First-principles data

Task: estimate the LAK on r2SCAN geometries result for an In atom (neighbours O at 2.09, 2.12, 2.13, 2.16 and 2.26 Å; nearest metal In at 3.16 Å; 4.21 Å from the defect) at an O vacancy (charge +1; the missing O was bonded to 2 Ga and 1 Zn; nearest metals Ga at 1.8 Å, Ga at 1.8 Å, Zn at 2.2 Å, Ga at 3.2 Å and In at 3.4 Å) in low-density amorphous structure of InGaZnO4 at 5.24 grams per cubic centimetre (remark: not checked against measurements; a learned potential made the glass; the isotropic part lacks core polarization; this form is never the stable one in HSE06).
Answer: ¹¹⁵In isotropic hyperfine coupling constant 90.0 MHz, principal ¹¹⁵In hyperfine coupling constant of least magnitude 86.0 MHz, principal value of A(¹¹⁵In) with the second-largest magnitude 86.0 MHz and ¹¹⁵In hyperfine interaction along the principal axis of strongest coupling 98.0 MHz

Q: What does optB88-vdW//r2SCAN+rVV10 give for the reaction Mo(PhEt)2 → C16H19Mo* + H* (by C-H scission, on the surface's metal atoms; Mo(PhEt)2 = bis(ethylbenzene)molybdenum) at a full inhibitor layer of pyridine (bound by pyridine → C5H4N* + ½ H2; 4.5 per nm²), less one molecule per cell, on bare TiN(100) (1.78 nm² cell) (remark: not checked against measurements; a structure isn't fully relaxed; other bonds change too)?
A: The reaction energy from the separated reactants to the adsorbed products is -0.19 eV.

Task: estimate the ωB97M-V/SMD//B3LYP-D4 result for the second transition state in the aqueous cleavage of the Si-O bond of Si(CH3)-O at a corner of the cage Si4O6, whose other corners bear H (a cluster model of a low-k organosilicate) by HF (3 further explicit waters, etchant at 1 mol/L, associative path; at this point: Si-O breaks and 2 H transfers).
Answer: Wiberg bond index of the Si–O bond to the leaving group 0.39, q_IAO(central Si) 1.80 e and IAO partial charge of the leaving oxygen atom -1.01 e

Task: estimate the HSE06//r2SCAN+rVV10 result for the reaction HCl(g) → HCl(surface, split or whole) on HCl-dosed m-ZrO2(-111), initially clean, at an uptake of 10.5 HCl nm⁻² (cell area 1.33 nm²) (remark: not checked against measurements; a rebuilt layer, which a real surface needn't reach).
Answer: cumulative average reaction energy up to this coverage, starting from zero -0.77 eV and ΔEr averaged over the coverage interval starting at 6.8 nm⁻² and ending at this coverage 0.02 eV

Task: estimate the PBEsol result for the 4-formula-unit SrTiO3 perovskite supercell with 1 Hf substituted for Ti (pseudomorphic (001) layer, equibiaxial strain +1%, crystal symmetry P1, pseudocubic axis convention a ≤ b) (remark: not checked against measurements; for one orientation of the dopants; omits the quantum motion that keeps real SrTiO3 non-polar; includes local shifts around the defects).
Answer: average polar displacement of Ti along a 0.089 Å, avg. Ti polar shift ∥ b 0.088 Å and mean polar off-centring of titanium along the c axis 0.071 Å

Task: estimate the HSE06 on r2SCAN+rVV10 geometries result for TiO2 in the brookite structure with substitution of 4 Zr for Ti per 8 f.u. (one special quasirandom structure, stress-free) (remark: the same calculation in r2SCAN+rVV10 missed its lab check; the brookite cell is partly reconstructed; these methods wrongly put other TiO2 phases below rutile; the brookite cell's phonons weren't tested).
Answer: energy difference ΔE relative to the rutile structure -51.8 meV per formula unit

Q: What does HSE06+D3(BJ) give for an O vacancy near the interface of amorphous SiO2 on monolayer MoS2 (2.5 Å into the amorphous SiO2 from interface 1, total charge +1, reaction: Si-H-Si → Si-Si + H on a nearby anion) (remark: one path at one site in one model; the products have a lower arrangement; not checked against measurements)?
A: The energy of the transition state relative to the final state is 2.16 eV and the reaction energy is 0.64 eV.

Task: estimate the r2SCAN molecular dynamics result for one impact of a neutral 15 eV He atom on clean (100)-oriented tungsten surface (normal incidence, impact parameters 1.63 Å to top-layer W and 1.06 Å to W at depth 1.5 Å, slab at 0 K, depth measured from the topmost host atom, positive inward) (remark: one trajectory, not a mean).
Answer: projectile depth after 16.3 fs 0.75 Å, projectile depth after 20 fs 1.17 Å, projectile depth after 23.6 fs 1.47 Å, projectile depth after 32.7 fs 2.09 Å, projectile depth after 69 fs 1.30 Å and projectile depth after 100.7 fs -0.74 Å

Q: What does LDA on r2SCAN+rVV10 geometries give for a freestanding ZnO thin film with (11-20) orientation and 10 cation layers derived from the wurtzite structure (P63mc) (4 H2O adsorbed on each surface per 29 Å² cell) (remark: the same calculation in r2SCAN+rVV10 missed its lab check)?
A: The surface energy σ (mean of both faces, relative to the crystal and free H2O at 0 K) is -1.58 J/m^2 and the mean H2O uptake energy per molecule, relative to the adsorbate-free film (negative if downhill) is -1.270 eV.

Task: estimate the r2SCAN-D4 on a saddle from the learned potential OrbMol-v2 result for the vapor-phase conversion of W(CO)5 into W(NH2)2(CO)5 via N2H4 oxidative addition (remark: not checked against measurements; DFT didn't confirm this saddle).
Answer: relative electronic energy ΔE of the singlet TS (separated reactants as zero) 111.8 kJ mol⁻¹

Task: estimate the PBEsol on rescaled r2SCAN geometries result for the substitutional-interstitial F-O pair (F on the Cu site) in copper (Cu) in #225 (cell with 108 lattice sites, defect–defect distance 2.73 Å, 2 bridging host atoms, O 6-fold coordinated to Cu) (remark: not checked against measurements; the interaction reaches far, so further shells and periodic images may matter).
Answer: binding energy (positive for attraction) 0.315 eV

Q: What does HSE06+D3(BJ)//r2SCAN+rVV10 give for a 2-atom Ni cluster on bare GaAs(110) (lowest form found, including any reaction with the surface) (remark: the same calculation in r2SCAN+rVV10 missed its lab check; an atom lies within the surface; it reacts with the surface, and a lower structure may well be missing)?
A: The energy gain per atom on clustering of isolated adatoms (positive if clustering is favorable) is -0.04 eV and the Eb = (E_slab + n E_atom − E_cluster/slab)/n is 2.88 eV.